Simulation summary

| Crystal | Symmetry | Case | Method | Computed energy band gap [eV] | experiment |
|---|---|---|---|---|---|
| hawleyite (cadmium sulphide) | - | +2.4% biaxial strain in the (001) plane, other dimensions held | HSE06 hybrid DFT | 1.69 | unstrained CdS (cubic, F-43m): band gap = 2.41 eV |
| Ge2STe | No. 160 | +1% biaxial strain in the (0001) plane, other dimensions held | GLLB-SC | 1.08 | - |